Crystal  Symmetry  Method  Enthalpy of formation [eV per atom]
Cu2CdGeS3Se  Cm  SevenNet-0 (machine-learned potential)  -0.39